Calculated properties

Ba8CaMg2 [Immm]; r2SCAN; elastic constant (C44): 4.8 GPa; elastic constant (C55): 8.5 GPa; elastic constant (C66): 5.0 GPa